DFT results

reaction CH3C(CH2)CHC(CH2)(CH3)O* → dmpd* + O* on Ru(10-15), dmpd: 2,4-dimethylpentadienyl
functional: harmonic transition-state theory on r2SCAN+rVV10//rev-vdW-DF2
remark: the same calculation in rev-vdW-DF2 missed its lab check on barriers
log10 k_fwd (s⁻¹) at 200 °C: 6.1
log10 k_fwd (s⁻¹) at 300 °C: 7.4
log10 k_fwd (s⁻¹) at 400 °C: 8.3
log10 of the reverse rate constant in s⁻¹ at 300 °C, per site at unit coverages: -10.4

the reaction Rh(CH2CHCH)* → Rh* + CH2CHCH* on Al/Rh-terminated RhAl(110)
functional: harmonic transition-state theory on rev-vdW-DF2
remark: this method missed its lab check on barriers
log10 k_fwd (s⁻¹) at 200 °C: 3.5
log10 k_fwd (s⁻¹) at 300 °C: 5.2
log10 k_fwd (s⁻¹) at 400 °C: 6.5
log10 of the reverse rate constant in s⁻¹ at 300 °C, per site at unit coverages: 11.0

surface reaction NH₂N(a) → NHN(a) + H(a) on the N termination of ε-TaN(101̄1)
functional: harmonic transition-state theory on r2SCAN+rVV10//rev-vdW-DF2
remark: the same calculation in rev-vdW-DF2 missed its lab check on barriers
log10 k_fwd (s⁻¹) at 200 °C: 3.8
log10 k_fwd (s⁻¹) at 300 °C: 5.3
log10 k_fwd (s⁻¹) at 400 °C: 6.4
log10 of the reverse rate constant in s⁻¹ at 300 °C, per site at unit coverages: -7.0

MoOCl₄* dissociation to MoOCl₃* + Cl* over Si-precovered, Si-terminated tetragonal MoSi₂(112) (16.9 adatoms/nm²), supercell area of 1.24 nm²
functional: harmonic transition-state theory on optB88-vdW//rev-vdW-DF2
remark: the same calculation in rev-vdW-DF2 missed its lab check on clean surfaces' barriers; the surface itself rearranges; the layer rearranges into a lower form than its reference; the layer has a lower arrangement that the search missed; the saddle has no imaginary mode on a rigid slab; counts from the reactant's rearranged layer; the saddle is mainly another motion than the bond's breaking; may be too fast, as any rise to the separated fragments isn't counted
log10 k_fwd (s⁻¹) at 200 °C: 10.3
log10 k_fwd (s⁻¹) at 300 °C: 10.7
log10 k_fwd (s⁻¹) at 400 °C: 11.0

the reaction cyclo[CH(CH2CH3)CH2CH2CH2CH2]* → cyclo[C(CH2CH3)CH2CH2CH2CH2]* + H* on Ir(211)
functional: harmonic transition-state theory on optB88-vdW//rev-vdW-DF2
remark: the same calculation in rev-vdW-DF2 missed its lab check on barriers
log10 k_fwd (s⁻¹) at 200 °C: 7.7
log10 k_fwd (s⁻¹) at 300 °C: 8.5
log10 k_fwd (s⁻¹) at 400 °C: 9.1
log10 of the reverse rate constant in s⁻¹ at 300 °C, per site at unit coverages: 3.9
log10 of the probability of reaction per surface impingement from the gas at 300 °C: 0.0

decomposition of adsorbed SiI₂CH₃ to adsorbed CH₃ and adsorbed SiI₂ on the Mo(110) surface
functional: harmonic transition-state theory on r2SCAN+rVV10//rev-vdW-DF2
remark: the same calculation in rev-vdW-DF2 missed its lab check on barriers; a reactant or product has no intact minimum; further bonds break past the saddle
log10 k_fwd (s⁻¹) at 200 °C: 1.8
log10 k_fwd (s⁻¹) at 300 °C: 3.6
log10 k_fwd (s⁻¹) at 400 °C: 4.9

the reaction AlHI2* → AlHI* + I* on Al/Co-terminated CoAl(110)
functional: harmonic transition-state theory on optB88-vdW//rev-vdW-DF2
remark: the same calculation in rev-vdW-DF2 missed its lab check on barriers; an adsorbate has partly split; the barrier may be too low, as DFT didn't follow the whole path
log10 k_fwd (s⁻¹) at 200 °C: 10.9
log10 k_fwd (s⁻¹) at 300 °C: 11.1
log10 k_fwd (s⁻¹) at 400 °C: 11.3

the reaction CH3* → CH2* + H* on Rh(111) precovered with 6.0 CH3 per nm², 1.01 nm² cell
functional: harmonic transition-state theory on RPBE//rev-vdW-DF2
remark: the search may have missed a lower arrangement of the layer
log10 k_fwd (s⁻¹) at 200 °C: 11.2
log10 k_fwd (s⁻¹) at 300 °C: 11.5
log10 k_fwd (s⁻¹) at 400 °C: 11.7
log10 of the reverse rate constant in s⁻¹ at 300 °C, per site at unit coverages: 8.3